r²SCAN+U predicts that tetragonal TiCrGaO6 (P42nm, #102) has a calculated density of 4.96 g/cm^3.